Simulation summary

magnesium orthosilicate (Cmc21), Mo(Si), 1 in every 6 substituted; DFT (PBEsol); ΔE_sub: 3.7 eV
Zr6GaSb2 (P-62m); rSCAN; density of states within about 0.4 eV of the Fermi energy: 0.430 states/eV per atom
InAlAsSb (Pmn21), (110) facet, slab thickness = 3.7 Å; DFT (PBEsol); electron affinity (EA): 3.6 eV
ScGeTaO6 (P42nm); r²SCAN+D3(BJ); heat of formation: -2.9 eV/atom
C14 Laves phase ZrRe2; AM05; density of states within about 0.4 eV of the Fermi energy: 0.946 states/eV per atom
iron tetraboride (P63/mmc); BEEF-vdW; theoretical electronic band gap: 0.0 eV [lab value: FeB4 (phase not stated): band gap 0 eV (a metal, no gap)]
Y6As5Bi (C2/m); MACE-MPA-0 (machine-learned potential); heat of formation: -1.4 eV/atom
Ba2HgAsSb (P21/m), (010) facet, slab thickness = 14.1 Å; HSE12s; theoretical electronic band gap: 1.2 eV
Hf3TiSe4Te4 (P3m1), Sc substituting for Hf (next to 3 Se and 3 Te), 1 in 9; HSE06+D3(BJ); density of states within about 0.4 eV of the Fermi energy: 0.141 states/eV per atom
ScHfPd6 (P63/mmc), neutral Hf vacancy, 32-atom cell, from the pure elements; HSE06 hybrid DFT (remark: doubtful: it includes the strain energy of another functional's geometry); defect formation enthalpy ΔHf: 5.7 eV
SrRu2P2 (I4/mmm), neutral Ru-on-P antisite, 25-atom cell; r2SCAN meta-GGA; avg. 1NN radial relaxation around the defect (+ outward, − inward): -0.096 Å; maximum host-atom displacement Δr_max: 0.279 Å
Cu2ZnAl2 (Pmmn), (100) facet, slab thickness = 4.1 Å; HSE06 hybrid DFT; vacuum work function: 4.4 eV
HgPb2Br4 (C2/m), (001) facet, slab thickness = 7.2 Å; HSE12s; theoretical direct band gap: 2.172 eV
Ru4NiAl4Ge (Cm); PET-OMat-S (machine-learned potential); speed of sound (shear waves, polycrystal): 3.630 km/s; Debye temperature ΘD from the average sound velocity: 507.8 K
Sc2Sb (P4/nmm), (101) facet, slab thickness = 3.7 Å; r²SCAN+SOC; density of states within about 0.2 eV of the Fermi energy: 1.739 states/eV per atom
CdI2-type hafnium ditelluride, Sb(Hf), 1 in every 9 substituted; HSE06 hybrid DFT (remark: doubtful: it includes the strain energy of another functional's geometry); ΔE_sub: 3.1 eV
Ti4O5 (I4/m); PBEsol+DMFT; largest paramagnetic-state d-shell local moment at long times: 0.169 μB; instantaneous d-shell moment (maximum over sites): 1.435 μB
Hf5Zn (P4/mmm), neutral Hf vacancy (site 2 of 3), 24-atom cell, Zn-rich; SevenNet-0 (machine-learned potential); defect formation enthalpy ΔHf: 1.9 eV
La2AuAl6Ge4 (R-3m), (10-11) facet, slab thickness = 11.0 Å; GAM; vacuum work function: 3.3 eV
Pb3SnS4 (Amm2), neutral S-on-Pb antisite (site 1 of 2), 24-atom cell; PBE0 (remark: doubtful); theoretical widest DOS gap near the Fermi level EF: 1.196 eV; theoretical gap between the highest occupied and lowest unoccupied levels: 1.196 eV
CdHgTe2 (Pnma), (001) facet, slab thickness = 6.0 Å; HSE06 hybrid DFT; theoretical electronic band gap: 1.2 eV
MgPt2Al (I4/mmm), Ag substituting for Mg, 1 in 8; HSE06 hybrid DFT; ΔE_sub: 1.5 eV
In3GaAsPSb2 (Amm2); GAM; volume: 32 Å³/atom
Ga5N4P (R3m), neutral V(Ga) (site 2 of 5), cell size N_atoms = 30; r2SCAN meta-GGA; avg. 1NN radial relaxation around the defect (+ outward, − inward): 0.264 Å; maximum host-atom displacement Δr_max: 0.295 Å
K2Na2HgAs2 (R-3m), (11-20) facet, slab thickness = 13.3 Å; WC; ionization potential (IP): 3.2 eV
Cr3Fe3GeAs2 (P-62m), (10-10) surface, 5.1 Å film; DFT (PBEsol) (remark: doubtful); vacuum work function: 4.1 eV
YCu2Si2 (I4/mmm), (100) facet, slab thickness = 3.9 Å; r2SCAN meta-GGA; vacuum work function: 4.0 eV
ScNbGe (P4/nmm); DFT (PBEsol); softest optical mode frequency at q = 0 (negative if unstable): 123.3 1/cm
Na2YAgI6 (R3), neutral V(Na) (site 1 of 2), cell size N_atoms = 30; r2SCAN meta-GGA; avg. 1NN radial relaxation around the defect (+ outward, − inward): -0.091 Å; maximum host-atom displacement Δr_max: 1.486 Å
Sc3Ir2Ga4, slab cut parallel to the (001) plane, thickness ≈ 14 Å, indices referred to the ordered cell, Zn substituted for the outermost Ga; rev-vdW-DF2; theoretical electronic band gap: 0.0 eV
SrZnO2 (Pnma), (010) surface, 8.3 Å film; r2SCAN meta-GGA; ionization potential (IP): 4.3 eV
Sb2SSe2 (R3m), As substituting for S, 1 in 7; r²SCAN+D3(BJ); a-axis lattice constant: 3.976 Å; mean dopant-site bond length (CN = 3): 2.749 Å; relative variation of the volume per atom: -0.039 %